Simulation summary

GGA-PBEsol predicts that Ge diffusing along the Σ7 (321) grain boundary with symmetric tilt about [-111] in face-centred cubic Al (remark: the same calculation in r2SCAN missed its lab check) has a migration barrier of the pair of substitutional Ge and a vacancy on Al sites (along [-111]) of 0.53 eV, a migration barrier of the pair of substitutional Ge and a vacancy on Al sites (along [1-45]) of 0.53 eV, a migration barrier of the Ge interstitial or interstitialcy (along [-111]) of 0.86 eV and a migration barrier of the Ge interstitial or interstitialcy (along [1-45]) of 0.86 eV.